Crystal, Symmetry, System, Functional, Remark, Result
NbRhCo4, F-43m, "neutral Co vacancy, 24-atom cell", vdW-DF2, -, DOS within ~0.4 eV of EF 1.383 states/eV per atom; spin polarization P close to the Fermi level -49.16 %; total magnetization of the cell 20.5 Bohr magnetons; largest on-site spin moment 1.370 Bohr magnetons
AuSe₆Br₂, P1̄, "I dopant on a Br site, 1 out of 6", HSE06+D3(BJ), "doubtful: the average over energy may be far from the value at the Fermi level itself, and can even change the other way", DOS within ~0.4 eV of EF 0.277 states/eV per atom
Ti2W5, R-3m, -, MS-B86bl, -, DOS within ~0.4 eV of EF 0.827 states/eV per atom
BaZn2Si2, I4/mmm, "neutral O interstitial, 25-atom cell", r2SCAN-L, -, DOS within ~0.4 eV of EF 0.225 states/eV per atom
rock-salt ScS, Fm-3m, "Li substituting for Sc, 25% Li", DFT (PBEsol), -, DOS within ~0.4 eV of EF 0.273 states/eV per atom
L1₂-ordered Pt₃Ag, -, "Ga dopant on a Pt site, 8.33% Ga doping", hybrid DFT (HSE06), -, DOS within ~0.4 eV of EF 0.553 states/eV per atom
Zn₃Ga₂Ge₃N₈, Cmm2, -, DFT (PBEsol), -, DOS within ~0.4 eV of EF 0.044 states/eV per atom
Pd₃In intermetallic, Pm3̄m, "Ge dopant on an In site, 1 out of 8", r2SCAN+D3(BJ)-ATM, -, DOS within ~0.4 eV of EF 0.683 states/eV per atom
UB₂ (uranium boride), P6/mmm, "La dopant on a U site, 1 out of 12", hybrid DFT (HSE06), -, DOS within ~0.4 eV of EF 0.504 states/eV per atom
Ti₆CoIn₂ intermetallic, P6̄2m, "Sn dopant on an In site, 1 out of 6", DFT (PBEsol), -, DOS within ~0.4 eV of EF 1.234 states/eV per atom
ordered HfTaS₁.₅Se₂.₅, Pm, -, r2SCAN+D3(BJ), -, DOS within ~0.4 eV of EF 0.333 states/eV per atom
La₂CuZn₄Al₃ intermetallic, P4̄m2, "Cd dopant on an Al site (4-fold site), 6.67% Cd doping", hybrid DFT (HSE06), -, DOS within ~0.4 eV of EF 0.360 states/eV per atom
Co₂Al₅ intermetallic, P6₃/mmc, -, DFT (r2SCAN), -, DOS within ~0.4 eV of EF 0.255 states/eV per atom
Co₃GaN (cobalt gallium nitride), R3̄m, -, DFT (r2SCAN), -, DOS within ~0.4 eV of EF 0.413 states/eV per atom; spin polarization P close to the Fermi level -45.75 %; largest on-site spin moment 1.086 Bohr magnetons
VNb₂TaO₈ (vanadium niobium tantalum oxide), P2/m, "Sc dopant on a Nb site, 1 out of 4", DFT (r2SCAN), -, DOS within ~0.4 eV of EF 0.240 states/eV per atom; spin polarization P close to the Fermi level 66.77 %; total magnetization of the cell 5.993 Bohr magnetons; largest on-site spin moment 1.817 Bohr magnetons
MgRh2PdB, P4/mmm, -, r2SCAN+SOC, -, DOS within ~0.4 eV of EF 0.743 states/eV per atom